tetragonal AgAl₇La₂ (P4̄m2), neutral Al self-interstitial, 30-atom cell by DFT-PBEsol -> density of states within about 0.4 eV of the Fermi level 0.449 states/eV per atom
tetragonal MoNTa (P4/nmm), Pt replacing Mo, 1 in 8 by TASK -> density of states within about 0.4 eV of the Fermi level 0.329 states/eV per atom
tetragonal BaBi₂Ni₂O₁₂Sr₃ (P4̄m2) by DFT (r2SCAN) -> density of states within about 0.4 eV of the Fermi level 0.131 states/eV per atom
trigonal Ni₂Se₃Sn (P3̄m1) by DFT (LDA) -> density of states within about 0.4 eV of the Fermi level 0.550 states/eV per atom
monoclinic CrMo₄Ta (P2/m) by DFT-PBEsol -> density of states within about 0.4 eV of the Fermi level 0.605 states/eV per atom, shear modulus (Hill average) 115.2 GPa, Young's modulus (Hill average) 301.3 GPa, Poisson's ratio (Hill average) 0.308, longitudinal speed of sound in a polycrystal 6.051 km/s, transverse speed of sound in a polycrystal 3.185 km/s
HfMoAs (P31m), Ge substituting for As (9-fold site), 1 in 9 by hybrid DFT (HSE06) -> density of states within about 0.4 eV of the Fermi level 0.389 states/eV per atom
hexagonal Ga₃MnY₂ (P6₃/mmc) by HSEsol -> density of states within about 0.4 eV of the Fermi level 0.447 states/eV per atom, spin polarisation near the Fermi level 14.79 %, largest spin moment on one atom 4.184 μB
hexagonal N₂SiSnTi₄ (P6̄m2), B replacing N, 1 in 8 by hybrid DFT (HSE06) -> density of states within about 0.4 eV of the Fermi level 0.403 states/eV per atom
tetragonal Al₃IrLa (I4mm), Zr replacing La, 1 in 5 by OFR2 -> density of states within about 0.4 eV of the Fermi level 0.553 states/eV per atom
tetragonal C₂N₄Nb₃Zr₃ (P4mm), Pb replacing Nb (site 1 of 3), 1 in 12 by DFT-PBEsol -> density of states within about 0.4 eV of the Fermi level 0.337 states/eV per atom
trigonal Al₉CuMoW (P312) by r2SCAN+D3(BJ) -> density of states within about 0.4 eV of the Fermi level 0.446 states/eV per atom
A15 Mo3Ge (Pm-3n), Re substituting for Ge, 1 in 8 by HSEsol -> density of states within about 0.4 eV of the Fermi level 0.489 states/eV per atom
tetragonal Au₃La₂RhZn₄ (P4̄m2), neutral missing Zn atom (site 1 of 3), 30-atom cell by DFT-PBEsol -> density of states within about 0.4 eV of the Fermi level 0.599 states/eV per atom
SrPd2GaSn (P4/nmm), neutral Sn vacancy, 30-atom cell by DFT-PBEsol -> density of states within about 0.4 eV of the Fermi level 0.535 states/eV per atom
tetragonal InMg₈ (I4/mmm), neutral interstitial O atom, 27-atom cell by DFT-PBEsol -> density of states within about 0.4 eV of the Fermi level 0.411 states/eV per atom
tetragonal Ba₂PdSr₂ (P4/mmm), neutral interstitial N atom, 30-atom cell by DFT (r2SCAN) -> density of states within about 0.4 eV of the Fermi level 0.745 states/eV per atom